{"compound": "(010) CuGe2P3 surface", "space_group": "Cc, no. 9", "system": "17.0 Å slab", "experimental value": "bulk CuGe2P3 (phase not stated): band gap 0.9 eV (298 K)", "method": "r2SCAN", "theoretical Eg [eV]": 0.00}
{"compound": "In3AsSSe2", "space_group": "Pmn21, no. 31", "method": "HISS", "theoretical Eg [eV]": 1.41}
{"compound": "(010) GaCuV2 surface", "space_group": "P21/m, no. 11", "system": "6.2 Å slab", "method": "HSE06", "theoretical Eg [eV]": 0.00}
{"compound": "pyrite-type CdSe2", "method": "LDA", "theoretical Eg [eV]": 0.49}
{"compound": "InCuAuHf", "system": "(110) thin film, ≈9 Å thick, Cu → Ni substitution at the outermost Cu sites", "method": "PBEsol", "theoretical Eg [eV]": 0.00}
{"compound": "GaAl3InP3As2", "space_group": "Cm, no. 8", "method": "HSE06", "theoretical Eg [eV]": 2.21}
{"compound": "TiHfMg2P2N2", "space_group": "P-1, no. 2", "method": "MGGAC", "theoretical Eg [eV]": 0.00}
{"compound": "NbTaTi3", "space_group": "C2/m, no. 12", "method": "HISS", "theoretical Eg [eV]": 0.00}
{"compound": "rutile MgF2", "space_group": "P42/mnm", "system": "(101) surface, 12.8 Å film", "experimental value": "bulk MgF2 (P42/mnm): band gap 12.0 eV", "method": "HSE12", "theoretical Eg [eV]": 8.84}
{"compound": "(010) Zn2MgSe2Te surface", "space_group": "Cm, no. 8", "system": "4.2 Å slab", "method": "LDA", "theoretical Eg [eV]": 2.50}
{"compound": "(010) TaZrCrC3 surface", "space_group": "Imm2, no. 44", "system": "8.9 Å slab", "method": "HSEsol", "theoretical Eg [eV]": 0.00}
{"compound": "PdZrSb2", "system": "(100) film, about 8 Å thick (on the ordered crystal's own axes), with As for the outermost Sb", "method": "HSE06", "theoretical Eg [eV]": 0.00}
{"compound": "(100) Ga2Au2Y surface", "space_group": "P4/nmm, no. 129", "system": "8.5 Å slab", "method": "HISS", "theoretical Eg [eV]": 0.00}
{"compound": "(010) Mg5CaSe6 surface", "space_group": "C2/m, no. 12", "system": "11.7 Å slab", "method": "HISS+SOC", "theoretical Eg [eV]": 2.29}
{"compound": "(11-20) TiCuGe surface", "space_group": "P63mc, no. 186", "system": "6.1 Å slab", "method": "HSE06", "theoretical Eg [eV]": 0.00}
{"compound": "(001) BiAuTe surface", "space_group": "P213, no. 198", "system": "10.3 Å slab", "method": "HSE06", "theoretical Eg [eV]": 0.36}
{"compound": "Li3PS3O", "space_group": "Cm, no. 8", "method": "HSE06", "theoretical Eg [eV]": 4.17}
{"compound": "Fe2IrRh6", "space_group": "C2/m", "method": "LDA", "theoretical Eg [eV]": 0.00}
{"compound": "(11-20) GaAgTe2 surface", "space_group": "R3m, no. 160", "system": "6.7 Å slab", "experimental value": "bulk GaAgTe2 (chalcopyrite, I-42d): band gap 1.32 eV (300 K)", "method": "HISS+SOC", "theoretical Eg [eV]": 1.18}
{"compound": "Bi3Ba4Li4Sb", "space_group": "I4mm, no. 107", "method": "PBEsol", "remark": "doubtful: the gap is so narrow that the bands may be crossed or inverted", "theoretical Eg [eV]": 0.11}
{"compound": "(110) Ti2La2O7 surface", "space_group": "C2/m, no. 12", "system": "11.6 Å slab", "experimental value": "bulk Ti2La2O7 (P21): optical gap 4.0 eV", "method": "HISS", "theoretical Eg [eV]": 6.15}
{"compound": "1T-TaS2", "space_group": "P-3m1", "method": "HSE06+D3(BJ)", "theoretical Eg [eV]": 0.00}
{"compound": "Bi2Sb4S4Te5", "space_group": "Cm, no. 8", "system": "two-dimensional crystal, 1 ML", "method": "HSE12+SOC", "theoretical Eg [eV]": 0.65}
{"compound": "V6Ga2C", "system": "(101) film, about 9 Å thick (on the ordered crystal's own axes), with W for the outermost V", "method": "r2SCAN", "theoretical Eg [eV]": 0.00}
{"compound": "CuPdYLa", "space_group": "F-43m, no. 216", "method": "HSE06", "theoretical Eg [eV]": 0.00}
{"compound": "Pd3Te2", "system": "(010) thin film, ≈11 Å thick, Te → Se substitution at the outermost Te sites", "method": "HSE03", "theoretical Eg [eV]": 0.00}
{"compound": "(100) GaIrSc surface", "space_group": "Pnma, no. 62", "system": "12.6 Å slab", "method": "PBEsol", "theoretical Eg [eV]": 0.00}
{"compound": "(110) NiCo2Rb2S4 surface", "space_group": "Fmmm, no. 69", "system": "4.9 Å slab", "method": "HSE12s", "theoretical Eg [eV]": 1.01}
{"compound": "(11-20) WNb2TaC4 surface", "space_group": "R3m, no. 160", "system": "7.8 Å slab", "method": "r²SCAN+SOC", "theoretical Eg [eV]": 0.00}
{"compound": "TiHg", "space_group": "P4/mmm", "method": "PBEsol+DMFT", "theoretical Eg [eV]": 0.00}
{"compound": "Nb5Cu", "space_group": "P4/mmm", "system": "(101) surface, 12.4 Å film", "method": "PBEsol", "theoretical Eg [eV]": 0.00}
{"compound": "(110) GaCr2V2Se8 surface", "space_group": "Imm2, no. 44", "system": "15.1 Å slab", "method": "HSE06", "theoretical Eg [eV]": 1.17}